DFT results

According to r2SCAN+rVV10 shifted to the HSE06 gap, HfSnCl₆ (P-31c, No. 163) has a long-wavelength index of refraction of 1.97, a clamped-ion dielectric permittivity ε(∞) of 3.88, a n(589 nm) of 2.05, a long-wavelength refractive-index anisotropy of 0.125, a Δn at 589 nm of 0.158 and an Abbe no. of 17. According to r2SCAN+rVV10, Cs₃SbS₄ (Pnma, No. 62) has a calculated min. direct gap of 2.69 eV and a bandgap calculated with spin–orbit coupling (SOC) of 2.69 eV. According to r2SCAN, Ag3SeF2 (Immm) has a nearest-neighbour bond length d(Ag–F) of 2.31 Å and a nearest-neighbour bond length d(Ag–Se) of 2.62 Å. At the r2SCAN level, Ca₃Mg₇Rh₄ (C2/m, No. 12) shows a C_abs/V of a small sphere in water (400–700 nm) of 21 μm²/μm³ and a C_abs/V of a small sphere in water (700–1350 nm) of 4.8 μm²/μm³. At the r2SCAN level, Cs₂Ba₂TeO₆ (C2/m, No. 12) shows an energy above the convex hull of 69 meV atom⁻¹, an energy of cohesion of 4.26 eV/atom, a density of 5.14 g cm⁻³ and an energy of formation including the spin-orbit interaction of -2.009 eV/atom. According to r2SCAN, Ca₃Zn₄Al₂ (C2/m, No. 12) has an absorptive part of the interband relative permittivity at 0.5 eV of 79, an absorptive part of the interband relative permittivity at 0.75 eV of 44, an absorptive part of the interband relative permittivity at 1 eV of 31, an absorptive part of the interband relative permittivity at 1.25 eV of 26, an absorptive part of the interband relative permittivity at 1.5 eV of 27 and an absorptive part of the interband relative permittivity at 2 eV of 16. According to r2SCAN, VFe₂Pd (P4/mmm, No. 123) has an absorptive part of the interband relative permittivity at 3 eV of 17 and an absorptive part of the interband relative permittivity at 5 eV of 6.8. According to r2SCAN+rVV10, SrP2S6 (C2/c) has an effective mass of electrons of 2.00 m_e.